DFT results

At the r²SCAN level, Fe₂Ni₂Ga intermetallic [R3̄m, no. 166] shows a plasma frequency of 5.93 eV, a rms Fermi velocity of 4.21 ×10⁵ m/s, a resistivity times mean free path of 8.62 ×10⁻¹⁶ Ω m², a lowest plasma frequency of 5.60 eV, a highest plasma frequency of 6.09 eV and a resistivity times mean free path along best axis of 8.56 ×10⁻¹⁶ Ω m².
According to r²SCAN, Ta4NbW4 [I4/mmm] (remark: metallic, and in good metals electrons carry most of the heat) has a bulk over shear modulus of 3.61, a longitudinal sound speed of 4.45 km/s, a transverse sound speed of 2.00 km/s, a mean sound speed of 2.26 km/s, a Debye temperature of 262 K and a minimum lattice thermal conductivity of 0.71 W/(m K).
According to r²SCAN, CaSc2Pd4Ga [R-3m] has a width of hyperbolic range of 0.00 eV and a mean interband ε2 from 800 to 2500 nm of 34.
At the r2SCAN shifted to the HSE06 gap level, Ag2CuPS4 [I-4] shows a refractive index at long wavelengths of 2.59, an electronic permittivity of 6.73, a refractive index at 589 nm of 2.81, a birefringence at long wavelengths of 0.032, a birefringence at 589 nm of 0.026 and an onset of direct absorption at 1 per μm of 2.55 eV.
At the r²SCAN level, ZrAg₂Zn₉ intermetallic [R3̄m, no. 166] shows a resistivity times mean free path along worst axis of 32.1 ×10⁻¹⁶ Ω m².
At the r²SCAN level, LaSc2Pd2 [I4/mmm] shows a plasma frequency of 3.47 eV, a rms Fermi velocity of 2.94 ×10⁵ m/s, a resistivity times mean free path of 13.2 ×10⁻¹⁶ Ω m², a lowest plasma frequency of 3.23 eV, a highest plasma frequency of 3.58 eV and a resistivity times mean free path along best axis of 12.5 ×10⁻¹⁶ Ω m².
At the r²SCAN level, WNiP (tungsten nickel phosphide) [P6̄2m, no. 189] shows a bulk modulus of 272 GPa.
According to r²SCAN, CeUPu2N4 [P2/m] has a states at Fermi level with spin-orbit coupling of 0.61 per eV per atom.
According to r²SCAN, Hf4Mn3Ni [P2/m] has a states at the Fermi level per eV per atom of its element (Hf 5d) of 0.80, a states at the Fermi level per eV per atom of its element (Mn 3d) of 0.50 and a states at the Fermi level per eV per atom of its element (Ni 3d) of 0.54.
According to r²SCAN, Y₂FeZn intermetallic [P4/mmm, no. 123] has a resistivity times mean free path along worst axis of 15.0 ×10⁻¹⁶ Ω m² and a spin polarisation of current of 42 %.
At the r²SCAN level, Cr₃Mn₅ intermetallic [Cmmm, no. 65] shows a plasma frequency of 4.60 eV, a rms Fermi velocity of 4.79 ×10⁵ m/s, a resistivity times mean free path of 12.5 ×10⁻¹⁶ Ω m², a lowest plasma frequency of 4.49 eV, a highest plasma frequency of 4.72 eV and a resistivity times mean free path along best axis of 12.3 ×10⁻¹⁶ Ω m².
At the r2SCAN+rVV10 level, Rb₂NaTl₃Cl₆ (rubidium sodium thallium chloride) [C2/m, no. 12] shows an electrons per atom (filled shells, Rb 4p) of 6.0, a band centre from the valence band top (filled shells, Rb 4p) of -9.05 eV, an electrons per atom (filled shells, Tl 6s) of 1.9, a band centre from the valence band top (filled shells, Tl 6s) of -2.98 eV, an electrons per atom (filled shells, Tl 6p) of 0.8 and an electrons per atom (filled shells, Cl 3p) of 5.6.
According to r2SCAN+rVV10, C₉H₁₂N₂O₂S [P2₁, no. 4] has a field gradient Vzz (S) of 3.41 ×10²¹ V/m², a field gradient's asymmetry (S) of 0.38, a quadrupole coupling size (S) of 5.73 MHz and a highest NQR line (S) of 2.93 MHz.
According to r²SCAN, BaPa4O10 [I4/mmm] has an electrons per atom (filled shells, O 2p) of 4.6 and a band centre from the Fermi level (filled shells, O 2p) of -5.49 eV.
At the r²SCAN level, Er₂SiO₄S [Cmce, no. 64] shows a field gradient Vzz (Si) of 1.42 ×10²¹ V/m², a field gradient's asymmetry (Si) of 0.24, a field gradient Vzz (S) of -2.08 ×10²¹ V/m², a field gradient's asymmetry (S) of 0.17, a quadrupole coupling size (S) of 3.50 MHz and a highest NQR line (S) of 1.76 MHz.
At the r²SCAN level, TlCrPuO₆ (thallium chromium plutonium oxide) [P3̄1c, no. 163] shows a formation energy of -2.03 eV per atom.